Zr₅Ga₄ in P6₃/mcm, hexagonal, Hf at the Zr position (14-fold site), 1 in 20 | DFT-r2SCAN | substitution energy: 0.20 eV